Q: What does r2SCAN+rVV10 give for Hg9Sr3TeS11 (space group P1, #1)?
A: The enthalpy of formation is -0.8 eV per atom.